HSE06@PBE gives a freestanding sheet of GaTe a calculated Eg (direct) of 2.499 eV.
PBEsol gives AgMo in Cmmm (-1.2% [100] uniaxial strain) an average volume per atom of 15.8 Å³ per atom.